DFT results

- one Hf atom on free-standing monolayer 1T-TiS2 with two S vacancies, one in each face and as close as they can be, at the transition state for passing through: r2SCAN+rVV10 (remark: the spin state depends on the k-mesh) local magnetic moment on the Hf atom from Hirshfeld partitioning 0.17 μ_B, net spin moment 3.99 μ_B